| compound | space group | system | theory | remark | result |
|---|---|---|---|---|---|
| amorphous SiO2 with 1.4 free OH per nm² | - | etch step (*O)3Si(OH) + H2O(g) + H2O(g) → (*O)2Si(OH)2 + *OH + H2O(g) (H2O breaking the Si-O back bond, with a second H2O as the proton's relay), at the Si that starts bonded to O at 1.62, O at 1.64, O at 1.64 and O at 1.66 Å, whose 1.66 Å bond breaks, 1.45 nm² cell | rev-vdW-DF2//r2SCAN+rVV10 | r2SCAN+rVV10 missed its lab check on barriers; a higher saddle may lie on the way; one patch of a glass that a learned potential made; one site of one small amorphous model; the barrier may be largely the molecule's release from another site; the surface is metastable, as it has a lower form | activation barrier (from the adsorbed state) 1.49 eV; transition-state energy (relative to the separated reactants) -0.30 eV; reverse barrier (from the adsorbed products) 1.81 eV |
| antipolar orthorhombic (Pbca) Hf0.5Zr0.5O2 with Se on 3.12% of the anion sites | - | stress-free, one quasi-random Hf16Zr16O62Se2 cell | r2SCAN+rVV10 | not checked against measurements | shortest edge of the pseudocubic cell 5.063 Å; middle edge of the pseudocubic cell 5.094 Å; longest edge of the pseudocubic cell 5.282 Å |
| bare θ-TaN(0001), ending in Ta | - | O atom (bonded to 3 Ta of the surface) of reacted acetic acid (split into C2H3O (on Ta), O (on Ta) and H (on Ta)), coverage 1.12 per nm² | r2SCAN ΔSCF on r2SCAN+rVV10 geometries | not checked against measurements; the surface is metastable, as it has a lower form; other products may be lower | core-level O 1s binding-energy shift (relative to O bonded to C in gaseous AcOH, after adding the adsorbate-free surface's work function) -2.58 eV; initial-state part of the O 1s shift (relative to O bonded to C in gaseous AcOH, after adding the adsorbate-free surface's work function) 1.65 eV; final-state (screening) part of the O 1s shift (relative to O bonded to C in gaseous AcOH, after adding the adsorbate-free surface's work function) -4.23 eV |
| InAl3P4 | P-43m, cubic | substitutional Co impurity at the Al site (Co_Al), ordered phase of the alloy | DFT (r2SCAN) | - | unpaired electrons (charge +1) 1; unpaired electrons (charge -1) 3; local moment on the Co atom (charge +1, in its PAW sphere) 1.15 μB; local moment on the Co atom (charge -1, in its PAW sphere) 2.26 μB |
| Al_5 supported on β-Si3N4 (10-10) with 4.5 NH2 per nm² and 4.5 NH per nm² | - | most stable structure located, not reacted with the substrate | DFT-PBEsol | the same calculation in r2SCAN+rVV10 missed its lab check; may include a change of the surface itself | binding energy per atom against isolated adatoms (positive if bound) 1.20 eV; energy to detach one atom as an isolated adatom 1.17 eV |
| amorphous In-Ga-Zn oxide (In:Ga:Zn = 3:1:2) | - | Zn atom (with a share of the trapped electrons; neighbours O at 1.92, 2.08 and 2.21 Å; nearest metal Ga at 2.47 Å; 2.64 Å from the defect) at interstitial H (charge -1; as a hydroxyl; nearest metals Ga at 2.3 Å, Zn at 2.6 Å, In at 2.7 Å, Ga at 2.8 Å and In at 2.8 Å) | HSE06 ΔSCF on r2SCAN geometries | not checked against measurements; a learned potential made the glass; it may ionize in a larger cell; metals trap two of the electrons, and in HSE06 such forms are almost never as stable as charge +1; without the cell's charged background, about 0.2 eV higher per unit of positive charge | core-level Zn 2p binding-energy shift (relative to its element's mean in the defect-free film) -0.27 eV |
| amorphous In-Zn oxide (In:Zn = 1:5) | - | Zn atom (bonded to 4 O; 3.83 Å from the defect) at interstitial H (charge -1; as a hydroxyl; nearest metals Zn at 2.3 Å, Zn at 2.3 Å, Zn at 2.6 Å, In at 2.6 Å and In at 2.6 Å) | DFT (r2SCAN) | not checked against measurements; a learned potential made the glass; metals trap two of the electrons, and in HSE06 such forms are almost never as stable as charge +1; without the cell's charged background, about 0.2 eV higher per unit of positive charge; with the core hole its sign may differ | initial-state Zn 1s binding-energy shift (relative to its element's mean in the defect-free film) -0.10 eV; initial-state Zn 1s binding-energy shift (relative to the same atom without the defect) 0.08 eV |
| non-crystalline In–Ga–Zn oxide with [In]:[Ga]:[Zn] = 2:1:2 | - | Zn atom (bonded to 4 O; 3.62 Å from the defect) at interstitial H (charge +1; as a hydroxyl; nearest metals Ga at 2.5 Å, Ga at 2.5 Å, Zn at 2.6 Å, In at 2.7 Å and In at 2.7 Å) | LAK on r2SCAN geometries | such values missed their lab check; a learned potential made the glass; includes a lasting rearrangement of the glass | quadrupole coupling C_Q of ⁶⁷Zn 25.9 MHz |
| first TS on the Ti–O cleavage pathway for F⁻ attack on the TiO2 model cluster Ti(OH)3-OTi(OH)3 in aqueous solution | - | 2 further explicit waters, etchant at 1 mol/L, a path on which the metal first binds the new group; at this point: Ti-F forms | B3LYP-D4/C-PCM | - | Ti-O distance (bond to the leaving group) 1.819 Å; magnitude of the imaginary frequency 129 cm-1; Ti-F distance (forming bond) 2.684 Å; angle between the forming bond and the bond to the leaving group 83 degrees |
| the gas-phase ligand exchange Sc(N(CH3)2)3 + Al(CH3)3 → Sc(N(CH3)2)2(CH3) + Al(N(CH3)2)(CH3)2 | - | - | PW6B95-D3(BJ)//ωB97X-D3(BJ) | not checked against measurements | reaction enthalpy at 298 K 15.8 kJ/mol |
| amorphous InGaO_x (In/Ga = 2/1) | - | In atom (with a share of the trapped electrons; neighbours O at 2.12, 2.20 and 2.26 Å; nearest metal Ga at 2.88 Å; 1.81 Å from the defect) at an O vacancy (charge 0; the missing O was bonded to 2 In and 2 Ga; nearest metals In at 1.8 Å, Ga at 1.8 Å, In at 2.1 Å, Ga at 2.3 Å and Ga at 3.7 Å) | HSE06 ΔSCF on r2SCAN geometries | not checked against measurements; a learned potential made the glass | core-level In 3d binding-energy shift (relative to its element's mean in the defect-free film) -0.70 eV |
| regular Si-O bond near the interface of SiO2 on the polar faces of 4H-SiC | - | 1.7 Å into the amorphous SiO2 from interface 1, the Si face, (0001), of 4H-SiC against SiO2, total charge 0, reaction: among the atoms of Si-O + HF, a step that breaks F-H and forms Si-F and O-H | DFT (r2SCAN) | one path at one site in one model; a more direct path may be much lower; not checked against measurements | energy of the transition state relative to the neutral site alone and HF in the gas 1.38 eV |
| amorphous In-Ga oxide (In:Ga = 1:1) | - | In atom (bonded to 4 O; to 5 O without the defect; 2.55 Å from the defect) at an O vacancy holding one H (charge +1; as H on metal; the missing O was bonded to 3 In and 1 Ga; nearest metals In at 2.0 Å, In at 2.1 Å, Ga at 2.4 Å, In at 2.6 Å and In at 3.8 Å) | LAK on r2SCAN geometries | such values missed their lab check, which had only other elements; a learned potential made the glass | quadrupole coupling C_Q of ¹¹⁵In 237 MHz |
| atomic Si adsorbed on Ru/Si-terminated CsCl-type RuSi(110) precovered with 14.4 Si per nm² | - | surface cell area 0.97 nm² | optB88-vdW//rev-vdW-DF2 | the same calculation in rev-vdW-DF2 missed its lab check on clean surfaces; the surface itself rearranges; an adsorbed state may be short-lived | formation energy (against SiH4(g) and H2(g)) -0.04 eV; change in adsorption energy from the clean surface (positive if weaker) -0.09 eV |
| insertion reaction CrO2Cl2 + SiF2 → CrO2(SiClF2)Cl in the gas phase | - | - | r2SCAN-D4//ωB97X-D3(BJ) | the same calculation in ωB97M-V missed its lab check on transition metals' reaction enthalpies; a species has a lower, rearranged form | reaction enthalpy at 298 K -168.3 kJ/mol |
| SrZrO3 perovskite with 1 Sr on Zr sites and 1 oxygen vacancy per 8 f.u. | - | minimum-energy configuration among those sampled, fully optimized, P1 symmetry, a ≤ b ≤ c in pseudocubic notation | PBEsol on r2SCAN+rVV10 geometries | not checked against measurements | mean Born effective charge of Sr along a 2.56 e; mean Born effective charge of Sr along b 2.51 e; mean Born effective charge of Sr along c 2.51 e; mean Born effective charge of Zr along a 5.40 e; mean Born effective charge of Zr along b 5.62 e; mean Born effective charge of Zr along c 5.62 e |
| Nb | - | Fe on a lattice site (Fe_Nb) | DFT (r2SCAN) | the same calculation in PBEsol missed its lab check | isotropic principal value of the elastic dipole (positive if it expands the crystal) -7.4 eV |
| amorphous InGaO_x (In/Ga = 3/1) | - | H atom (neighbours In at 1.74 Å (which has 5 O), In at 2.09 Å (5 O); nearest O at 2.40 and 2.43 Å) at interstitial H (charge -1; as H on metal; nearest metals In at 1.7 Å, In at 2.1 Å, In at 2.9 Å, Ga at 3.0 Å and In at 3.6 Å) | LAK on r2SCAN geometries | such values missed their lab check, which had only other elements; a learned potential made the glass; usually not the lowest form at this charge; includes a lasting rearrangement of the glass | quadrupole coupling C_Q of ²H 0.075 MHz; field-gradient asymmetry η 0.13 |
| GaN | - | Li–O defect pair (Li_Ga–O_N), spin state with total moment 1 μB for defect charge 0 and 0 μB for defect charge -1 | DD-r2SCAN | - | transition level above valence band (0/-1) 1.01 eV; transition level below conduction band (0/-1) 2.68 eV |
| Pd_3 cluster on a 1T-SnS2 monolayer | - | lowest-energy 3D or upright configuration | r2SCAN+rVV10 | - | shortest Pd-Pd distance within the cluster 2.54 Å; shortest distance to a surface S atom 2.21 Å; net Bader charge on the cluster 0.18 e; net Hirshfeld spin moment on the cluster 1.9 μB; adhesion energy against the free cluster frozen in this shape (positive if bound) 2.78 eV |
| clean Si(100) with a buckled-dimer p(2×2) reconstruction | - | reaction AlCl3 → AlCl2* + Cl* (dissociative adsorption), 1.18 nm² supercell | transition-state theory on RPBE//r2SCAN+rVV10 | r2SCAN+rVV10 missed its lab check on barriers; a lower path may exist; the saddle may be that of another motion | log10 of the rate constant of crossing the barrier in s⁻¹ (from the adsorbed state, 100 °C) 6.9; log10 of the rate constant of crossing the barrier in s⁻¹ (from the adsorbed state, 200 °C) 8.1; log10 of the rate constant of crossing the barrier in s⁻¹ (from the adsorbed state, 300 °C) 8.9; log10 of the rate constant of crossing the barrier in s⁻¹ (from the adsorbed state, 400 °C) 9.5 |
| gas-phase proton-transfer reaction TiCl4 + CH3SH → Ti(CH3S)Cl3 + HCl | - | - | ωB97M-V//ωB97X-D3(BJ) | this method missed its lab check on activation energies | activation enthalpy at 298 K (from separated reactants, singlet path) 77.8 kJ/mol |
| InP | - | O–Si defect pair (O_P–Si_In), charge +1, spin 1/2, about Cs symmetry, nucleus: In with 1 O at 2.27 Å and 3 P at 2.55 to 2.65 Å, 4.02 Å from the atom with the most spin | DD-PBE0 on HSE06 geometries | this charge is never the stable one | net spin on the atom (in its Voronoi cell) 0.047 electrons |
| Pca2_1 Hf0.5Zr0.5O2 (100) slab in vacuum (6 cation layers) | - | polar axis c, Hf and Zr in alternating planes, 1×2 cell, bare, doped with 1 Sr for Hf and 1 O vacancy per 51 Å² cell, dopants in the second cation layer at the face with the lower vacuum level before doping | r2SCAN+rVV10 | not checked against measurements; includes a lasting rearrangement of the host | mean change on doping in the bond vectors of cation layer 1 (counted from the face with the higher vacuum level before doping) 0.01 Å; mean change on doping in the bond vectors of cation layer 2 (counted from the face with the higher vacuum level before doping) 0.02 Å; mean change on doping in the bond vectors of cation layer 3 (counted from the face with the higher vacuum level before doping) 0.04 Å; mean change on doping in the bond vectors of cation layer 4 (counted from the face with the higher vacuum level before doping) 0.17 Å; mean change on doping in the bond vectors of cation layer 5 (counted from the face with the higher vacuum level before doping) 0.52 Å; mean change on doping in the bond vectors of cation layer 6 (counted from the face with the higher vacuum level before doping) 0.59 Å |